DFT results

an extra Al atom in amorphous As2Se3, charge +3, mean over cells' lowest sites by r2SCAN meta-GGA (remark: this method missed its lab check; a learned potential made the glass; the guest binds to a flaw of the glass in some cells) → NN distance around Al 2.37 Å
CdTe (F-43m), Cd-site Al in the core of the 30° Cd-core Shockley partial, Burgers vector 1/6⟨112⟩, line along ⟨110⟩, glide plane (111), core structure: glide set, unreconstructed, one defect per 18.5 Å of line by r2SCAN meta-GGA → nearest-neighbour distance of Al in the bulk, charge state +1 2.66 Å, q_Löwdin(Al), bulk, defect charge +1 0.26 e